Calculated properties

SrTiSi2O7 (space group Cmcm)
functional: r²SCAN+D3(BJ)-ATM
cell volume per atom: 12.3 Å³/atom

orthorhombic NbTa<sub>3</sub>N<sub>4</sub> (space group No. 25)
functional: GGA-PBEsol
remark: without LO-TO splitting
highest optical phonon frequency at Γ: 623 cm^-1

tetragonal Ru<sub>3</sub>Mo (space group No. 139)
functional: HSE
cell volume per atom: 13.8 Å³/atom

monoclinic CaOBr (space group No. 12)
functional: HSE06+D3(BJ)
highest Γ-point phonon frequency of the simulation cell: 952.0 cm^-1

rhombohedral Al<sub>3</sub>PdHf<sub>2</sub> (space group No. 166), lattice fixed to that of Hf<sub>2</sub>NiAl<sub>3</sub>
functional: SCAN
electronic density of states near the Fermi level (within about 0.2 eV): 0.757 states/eV per atom

orthorhombic ZnPt<sub>2</sub>Ba<sub>2</sub> (space group No. 71)
functional: r²SCAN
enthalpy of formation: -0.74 eV atom⁻¹

rhombohedral HfLa<sub>2</sub>MgO<sub>6</sub> (space group No. 148)
functional: GGA-PBEsol
remark: without LO-TO splitting
highest optical phonon frequency at Γ: 715 cm^-1

trigonal MoNbSSe<sub>3</sub> (space group No. 156)
functional: optPBE-vdW
enthalpy of formation: -0.82 eV atom⁻¹

orthorhombic AlMo (space group No. 51)
functional: HSE
remark: doubtful: it includes the strain energy of another functional's geometry
enthalpy of formation: -0.11 eV atom⁻¹

InAl5Sb6 (space group P3m1)
functional: GGA-PBEsol
enthalpy of formation: -0.10 eV atom⁻¹

Sr3GaO (space group Pm-3m)
functional: GGA-PBEsol
calculated bandgap: 0.00 eV

cubic VCu<sub>3</sub>S<sub>4</sub> (space group No. 215)
functional: optB88-vdW
electronic density of states near the Fermi level (within about 0.2 eV): 0.208 states/eV per atom